Calculated properties

Within HISS, a (110) slab of MgZn2Zr (ca. 9 Å thick, outermost magnesium exchanged for silver) is found to have a work function Φ of 4.11 eV.

Within r2SCAN, CScSnZr (10-10) (P6_3mc) (slab thickness = 11.6 Å) is found to have a work function Φ of 3.32 eV.

Within r²SCAN-L, InPd2Y2 (100) (P4/mbm) (slab thickness = 15.3 Å) is found to have a work function Φ of 3.25 eV.

Within HSE06, ordered YGa0.2Al0.8 (101) (P4/mmm) (slab thickness = 10.5 Å) is found to have a work function Φ of 3.39 eV.